Simulation summary

Q: What does r2SCAN give for MgS₂ (Pa-3, no. 205)?
A: The E_form is -1.1 eV per atom.

Q: What does r2SCAN give for Ti₄Nb₉ (I4/m, no. 87)?
A: The E_form is 0.0 eV per atom.

Task: estimate the r2SCAN+D4 result for Hg₉O₈Cl₂ (P-1, no. 2).
Answer: E_form -0.5 eV per atom

Q: What does r2SCAN give for NaLiGa2Te4 (I-4)?
A: The E_form is -0.7 eV per atom.

Q: What does vdW-DF-cx give for Pb₂ZnTiO₅ (P4mm, no. 99)?
A: The E_form is -1.8 eV per atom.

Q: What does r2SCAN give for SrZnSb₂ (Pnma, no. 62)?
A: The E_form is -0.7 eV per atom.

Task: estimate the HSE06 result for Cu₃PSeS₃ (Pmn2₁, no. 31).
Answer: E_form -0.4 eV per atom

Q: What does r2SCAN+rVV10 give for monoclinic ThC₂?
A: The E_form is -0.4 eV per atom.
When ThC2 (C2/c) is measured, the formation enthalpy is -117 kJ/mol (α, monoclinic).

Task: estimate the PBE result for NbVF₆ (I4/m, no. 87).
Answer: E_form -2.8 eV per atom

Task: estimate the PBE result for PrCo₆B₃ (R32, no. 155).
Answer: E_form -0.1 eV per atom

Task: estimate the r2SCAN+U result for Mn₂OF₂ (P-1, no. 2).
Answer: E_form -2.5 eV per atom

Task: estimate the r2SCAN result for TlAg₂(CN)₃ (Cm, no. 8).
Answer: E_form 0.4 eV per atom